First-principles data

- the aqueous cleavage of the Si-H bond of Si(SiH3)F2-H (a cluster model of silicon) by HF2⁻ with NH4⁺, 3 further explicit waters, etchant at 1 mol/L, its parts already together, associative path: LC-ωPBE-D3(BJ)/SMD//B3LYP-D4 (remark: this method missed its lab check) Gibbs energy of activation at 25 °C taken as the largest increase from the reactants or any preceding minimum 45.4 kJ/mol, decadic logarithm of the Eyring–Polanyi rate per bond in s⁻¹ at 25 °C with the pre-formed etchant complex at 1 mol dm⁻³ 4.8
- hydroxylated α-cristobalite SiO2(101) (4.9 OH/nm², single silanols), etch step (*CH2)SiF(CH3)2 + H2O(g) → *CH3 + SiF(CH3)2(OH)(g) (H2O breaking the last Si-C back bond), 1.63 nm² cell: transition-state theory on HSE06-D3(BJ)//r2SCAN+rVV10 with a ωB97M-V cluster correction (remark: r2SCAN+rVV10 missed its lab check on barriers) log10 of the elementary-step rate per free surface site in s⁻¹ from the gas at p = 1 Torr and T = 25 °C -26.4, log10 of the elementary-step rate per free surface site in s⁻¹ from the gas at p = 1 Torr and T = 250 °C -14.1, log10 of the elementary-step rate per free surface site in s⁻¹ from the gas at p = 1 Torr and T = 600 °C -7.4, log10 k (k in s⁻¹, reaction from the adsorbed state, 25 °C) -25.0, log10 k (k in s⁻¹, reaction from the adsorbed state, 250 °C) -8.7, log10 k (k in s⁻¹, reaction from the adsorbed state, 600 °C) -0.1
- C-type Sc2O3, Si_O, with the pure elements as reservoirs: HSE06 (remark: not checked against measurements) ΔEf(q = -2) with the Fermi energy at the VBM 19.76 eV
- the gas-phase reaction LaCp2(OSiMe3) → LaCp2 + OSiMe3: a collision-limit estimate on r2SCAN-D4//PBE0-D3(BJ) (remark: not checked against measurements) upper-bound log10 k(p→∞) at 200 °C, with k in s⁻¹ -38.2, upper-bound log10 k(p→∞) at 300 °C, with k in s⁻¹ -28.1, upper-bound log10 k(p→∞) at 400 °C, with k in s⁻¹ -21.0
- 4H-SiC [P63mc], S on C's site next to Ti on Si's site, in its lowest form at each charge: HSE06 (remark: not checked against measurements) (+1/0) charge transition level above the VBM at -1.5% hydrostatic volume change 2.743 eV, (+1/0) charge transition level above the VBM at +1.5% hydrostatic volume change 2.706 eV, Fermi level above EV at which the stable charge state changes between +1 and 0, with -2% biaxial strain in the (001) plane 2.599 eV, Fermi level above EV at which the stable charge state changes between +1 and 0, with +2% biaxial strain in the (001) plane 2.637 eV, CTL (+1/0) from the valence band edge at -1% strain, [100] uniaxial loading, most favourable orientation 2.662 eV, CTL (+1/0) from the valence band edge at +1% strain, [100] uniaxial loading, most favourable orientation 2.702 eV
- gaseous MoF5(hmds), name: (bis(trimethylsilyl)amido)pentafluoromolybdenum: binary-encounter-Bethe (BEB) theory on Hartree-Fock orbitals with an ωB97M-V threshold (remark: not checked against measurements) k_ion (Maxwellian electrons, kBT = 2 eV) 2.4e-16 m³/s, k_ion (Maxwellian electrons, kBT = 3 eV) 2.7e-15 m³/s, k_ion (Maxwellian electrons, kBT = 5 eV) 2.4e-14 m³/s, k_ion (Maxwellian electrons, kBT = 10 eV) 1.6e-13 m³/s
- single Mg adatom on the Au(111) surface: transition-state theory on RPBE with r2SCAN+rVV10's prefactor (remark: the same calculation in r2SCAN+rVV10 missed its lab check on barriers; only a scale, as the barrier is under 3 kT) jump rate per path along the easiest diffusion direction at 25 °C 7.3e+11 s⁻¹, jump rate per path along the easiest diffusion direction at 100 °C 9.7e+11 s⁻¹, jump rate per path along the easiest diffusion direction at 250 °C 1.3e+12 s⁻¹, jump rate per path along the easiest diffusion direction at 400 °C 1.6e+12 s⁻¹
- zinc-blende BN, V_B-H_i pair, charge -1, spin 1/2, about Cs symmetry, nucleus: B with 4 N at 1.53 to 1.58 Å, 1.53 Å from the atom with the most spin, mean of 2 alike: HSE06 e²qQ/h for ¹¹B 0.39 MHz, η_EFG 0.72, local spin population from Voronoi analysis -0.005 electrons, s contribution to the site's PAW-sphere spin magnetisation -0.004 electrons, integrated p spin density inside the atomic PAW sphere -0.012 electrons